DFT results

We ran DFT (r2SCAN) on RhNaCs2F6 (No. 225) (ε_biax = +1.5% in the (001) plane) and found that its energy relative to the unstrained cell is 1.564 meV/atom and its mean in-plane stress, positive in tension is 0.974 GPa.
We ran LAK on In2AlMg (No. 119) (ε_biax = -1.5% in the (001) plane) (remark: doubtful) and found that its energy relative to the unstrained cell is 2.490 meV/atom.
We ran DFT (r2SCAN) on PbIn2Br2I2 (No. 12) (ε_biax = +0.8% in the (100) plane) and found that its energy relative to the unstrained cell is 0.319 meV/atom and its mean in-plane stress, positive in tension is 0.160 GPa.
When GaAl3P2Bi2 (No. 160) (ε_biax = +0.75% in the (0001) plane) is calculated with MACE-MPA-0 (machine-learned potential), the energy relative to the unstrained cell is 0.829 meV/atom and the mean in-plane stress, positive in tension is 0.676 GPa.
When B-V2O5 (C2/c) (+4.5% biaxial strain in the (010) plane) is calculated with PET-OMat-S (machine-learned potential), the energy relative to the unstrained cell is 30.15 meV/atom and the mean in-plane stress, positive in tension is 9.560 GPa.
When In2GeTe (No. 122) (ε_biax = -1.6% in the (001) plane) is calculated with DFT (r2SCAN), the energy relative to the unstrained cell is 3.266 meV/atom and the mean in-plane stress, positive in tension is -1.018 GPa.
When PtN2O2 (R-3m) (+1.5% biaxial strain in the (0001) plane) is calculated with r²SCAN+D3(BJ), the energy relative to the unstrained cell is 4.368 meV/atom and the mean in-plane stress, positive in tension is 3.742 GPa.
We ran DFT (PBEsol) on half-Heusler IrZrSb ((001) in-plane biaxial strain of -3.6%, no out-of-plane cell relaxation) and found that its energy relative to the unstrained cell is 71.06 meV/atom and its mean in-plane stress, positive in tension is -16.25 GPa.
We ran GFN1-xTB (tight binding) on In3GaAlN5 (R3m) (+3% biaxial strain in the (10-10) plane) and found that its energy relative to the unstrained cell is 11.68 meV/atom and its mean in-plane stress, positive in tension is 3.994 GPa.
We ran DFT (r2SCAN) on orthorhombic perovskite InYO3 (under +1.5% shear between [001] and [010]) and found that its energy relative to the unstrained cell is 0.465 meV/atom and its shear stress is 0.771 GPa.
We ran DFT (PBEsol) on Cd2K2OSe2 (No. 12) (ε_biax = +3% in the (010) plane) and found that its energy relative to the unstrained cell is 7.023 meV/atom and its mean in-plane stress, positive in tension is 1.465 GPa.
We ran hybrid DFT (HSE06) on Sn5GeSi3C3 (Cm) (-1% biaxial strain in the (010) plane) and found that its energy relative to the unstrained cell is 2.650 meV/atom and its mean in-plane stress, positive in tension is -2.142 GPa.